Within DFT-PBEsol, interstitial N (N_{i}) in zincblende Ge0.5Si0.5 (ordered host, defect in charge state +1) (remark: rough, as its electronic state depends on the k-points; rough, as an atom is too loosely held to be harmonic; the force constants are rough) is found to have a k_stretch(N–Si) for the 2 nearest Si atoms of 15.3 eV/Å² and a k_stretch(N–Ge) for the nearest Ge of 14.3 eV/Å².